Simulation summary

1. LuNa₂RbF₆ (space group No. 77): r²SCAN net spin moment 0.0 μB per atom
2. barium monosilicide (space group No. 63): r²SCAN electron-phonon resistivity at 300 K 69 μΩ cm
3. MgNa₂SiS₄ (space group No. 7): r²SCAN largest squared coupling factor of the longitudinal thickness mode 11.7 %, piezoelectric charge coefficient d33 along the direction of its maximum 35.2 pC/N, piezoelectric coefficient e33 along the direction of its maximum 0.61 C/m2, largest thin-film transverse piezoelectric coefficient e31,f 0.82 C/m2, largest g33 over all crystal orientations 386.7 mV m/N, highest thin-film figure of merit for energy harvesting (e31,f²/ε) 10.1 GPa
4. Zn₃Cd₈Hg₆La₂ (space group No. 166): a learned potential, Reuss's bound at 300 K, on a structure that the potential relaxed and DFT didn't Reuss-averaged bulk modulus BR at 300 K (ML potential) 66.4 GPa
5. ZrCuTlSe₃ (space group No. 63): HSE computed smallest direct gap 1.09 eV, computed Eg^SOC 0.99 eV
6. Zr₂S (space group No. 164): r2SCAN+rVV10 crystal density 5.89 g/cm3, E_hull (compound itself excluded from the hull) 18 meV atom⁻¹, cohesive energy Ec 6.28 eV atom⁻¹, DOS(EF) 0.32 per eV per atom
7. Zr₂B₂S (space group No. 166): GGA-PBEsol crystal density 6.09 g/cm3, DOS(EF) 0.28 per eV per atom
8. rocksalt scandium bismuthide: GGA-PBEsol logarithmically averaged phonon energy ħω_log 14.1 meV, λ⟨ω²⟩ 43 meV²